reorganized form of the bare monoclinic ZrO2 (001) facet after HF adsorption to a coverage of 11.2 nm⁻², removal of one surface atom as ZrF4(g), 1.07 nm^2 surface supercell | rev-vdW-DF2//r2SCAN+rVV10 (remark: not checked against measurements; a rebuilt layer, which a real surface needn't reach; an upper bound) | minimum removal energy over the sites sampled, any ligands coming from the surface: 4.36 eV
HBr-adsorbed GaAs(110) (surface density 6.7 HBr nm⁻², no preadsorbed species), removal of one surface atom as GaBr3(g), 1.35 nm^2 surface supercell | rev-vdW-DF2//r2SCAN+rVV10 (remark: not checked against measurements; a rebuilt layer, which a real surface needn't reach; an upper bound) | minimum removal energy over the sites sampled, any ligands coming from the surface: 2.09 eV